First-principles data

When Mg₃ZnO₂S₂ (space group C2, no. 5) is calculated with PBEsol, the transverse speed of sound in a polycrystal is 3.022 km/s and the elastic Debye temperature is 401.8 K.
When V₈NiPd₂Pt (space group C2/m, no. 12) is calculated with PET-OMat-S (machine-learned potential), the transverse speed of sound in a polycrystal is 2.614 km/s and the elastic Debye temperature is 366.7 K.
We ran BLYP on Li2GeS3 (space group Imm2) and found that its transverse speed of sound in a polycrystal is 2.649 km/s and its elastic Debye temperature is 315.6 K.
We ran PBEsol on Sc₂CuO₄ (space group P4/ncc, no. 130) (remark: not the ground state) and found that its transverse speed of sound in a polycrystal is 3.951 km/s and its elastic Debye temperature is 590.5 K.
We ran PET-OMAD-S (machine-learned potential) on ordered Si₀.₂₅Ge₀.₇₅O₂ (space group C2, no. 5) and found that its transverse speed of sound in a polycrystal is 2.752 km/s and its elastic Debye temperature is 362.9 K.
We ran PBEsol on CaCr2As2 (space group P-3m1) (remark: not the ground state) and found that its transverse speed of sound in a polycrystal is 2.648 km/s and its elastic Debye temperature is 322.7 K.
When ZnHgTi₂O₆ (space group R3, no. 146) is calculated with PBEsol, the transverse speed of sound in a polycrystal is 2.273 km/s and the elastic Debye temperature is 343.4 K.
We ran MACE-MPA-0 (machine-learned potential) on La₂TaNb₃Ir₄ (space group C222, no. 21) and found that its transverse speed of sound in a polycrystal is 1.963 km/s and its elastic Debye temperature is 236.7 K.
We ran PBEsol on YScGe₂O₇ (space group C2, no. 5) and found that its transverse speed of sound in a polycrystal is 2.944 km/s and its elastic Debye temperature is 419.5 K.
We ran PBEsol on CuHg₂GaTe₂S₂ (space group P1, no. 1) and found that its transverse speed of sound in a polycrystal is 1.744 km/s and its elastic Debye temperature is 197.8 K.
We ran PET-MAD-S 1.6+D3(BJ) (machine-learned potential) on AuCuGa₂Te₃Se (space group Cm, no. 8) and found that its transverse speed of sound in a polycrystal is 1.764 km/s and its elastic Debye temperature is 197.1 K.
We ran PET-OMat-S (machine-learned potential) on ZnHg3Se2STe (space group Pm) and found that its transverse speed of sound in a polycrystal is 1.427 km/s and its elastic Debye temperature is 154.9 K.
When Zn₆Se₅S (space group P31m, no. 157) is calculated with PET-MAD-S 1.6 (machine-learned potential), the transverse speed of sound in a polycrystal is 2.398 km/s and the elastic Debye temperature is 283.6 K.
When Ru₆Zn₄SiGe (space group C2/m, no. 12) is calculated with SevenNet-l3i5 (machine-learned potential), the transverse speed of sound in a polycrystal is 2.286 km/s and the elastic Debye temperature is 319.6 K.
When NaLiAg₂HfS₄ (space group P-42m, no. 111) is calculated with MACE-MPA-0 (machine-learned potential), the transverse speed of sound in a polycrystal is 1.973 km/s and the elastic Debye temperature is 221.8 K.
When Nb2Co5Rh (space group I4/mmm) is calculated with PET-OMat-S (machine-learned potential), the transverse speed of sound in a polycrystal is 3.503 km/s and the elastic Debye temperature is 497.7 K.